| Compound | Symmetry | Case | Method | Mean atomic volume [A^3/atom] |
|---|---|---|---|---|
| tetragonal LiBa2PtO6 | #123 | P4/mmm order with 67% unlike pairs | PBEsol | 13 |
| tetragonal MnNiAl2 | #123 | - | PBEsol | 12 |